{"compound": "α-GeTe(0001) surface", "method": "DFT (r2SCAN)", "remark": "may be polar", "E_surf [J/m2]": 0.25}
{"compound": "NaMg7Hg23BS32", "space_group": "Cm", "method": "HSEsol", "ΔE_f [eV per atom]": -0.56}